Calculated properties

| crystal | system | method | remark | Ga 2p3/2 core-level binding energy (CLBE, from the surface's pre-adsorption vacuum level, aligned to one measured peak) [eV] |
|---|---|---|---|---|
| clean a-InGaZnO4 slab | surface Ga atom (bonded to 4 O, and to F of the adsorbate; 1.7 Å below the adsorbate-free surface's top heavy atom) beside intact adsorbed XeF2, coverage 0.86 × 10¹⁴ cm⁻² | r2SCAN ΔSCF on r2SCAN+rVV10 geometries | its lab check passed, but had no case like this; one small patch, and a learned potential made the glass; its calibration, in a metal, may not carry over; at best metastable, as a reacted form is lower | 1122.98 |